First-principles data

Re replacing Ru at the peak of the γ-surface path for a 1/3[1-100] displacement on (0001) in ruthenium (space group P6_3/mmc) was studied in RPBE on r²SCAN geometries (remark: not checked against measurements; the reference site may not be converged), where its segregation energy (on the site nearest the fault plane, negative if bound) equals 0.056 eV and its segregation energy (on the lowest site near the fault, negative if bound) equals -0.045 eV.
B on Si's site at the double Shockley stacking fault (6,2) on (0001) in SiC (space group P63mc) (4H polytype, Zhdanov numbers counted towards the Si face, charge -1) was studied in HSE06 on r²SCAN geometries (VASP) (remark: not checked against measurements; uncertain by about 0.01 eV from the potential step across the fault), where its segregation energy (on the site nearest the fault plane, negative if bound, from the bulk's hexagonal site, from the side of the polar fault on which the guest's energy is lower) equals 0.181 eV and its segregation energy (on the lowest site near the fault, negative if bound, from the bulk's hexagonal site, from the side of the polar fault on which the guest's energy is lower) equals 0.051 eV.
Within r2SCAN, Hf replacing Cu at the peak of the γ-surface path for a 1/6[11-2] displacement on (111) in copper (space group Fm-3m) (remark: not checked against measurements) is found to have a segregation energy (on the site nearest the fault plane, negative if bound) of -0.120 eV and a change in the fault energy per 1% of sites (estimated for a dilute random solution) of -6.6 mJ/m².
the CoSi(100) slab with one Ge atom substituted at the Co site 3.0 Å below its Co/Si-terminated surface was studied in BEEF-vdW on rescaled rev-vdW-DF2 geometries (remark: the same calculation in rev-vdW-DF2 missed its lab check on pure metals; metastable, as a structure with a displaced host atom lies over 1 eV lower), where its segregation energy (from the like site 4.3 Å deep, negative if this site is favored) equals -0.57 eV.
Within HSE06 on r²SCAN geometries (VASP), Zr replacing Ge at the coherent twin interface with (111) twin plane in germanium (space group Fd-3m) (net charge 0 e) (remark: not checked against measurements; a lower structure may be missing) is found to have a segregation energy (on the site nearest the fault plane, negative if bound) of -0.095 eV and a segregation energy (on the lowest site near the fault, negative if bound) of -0.462 eV.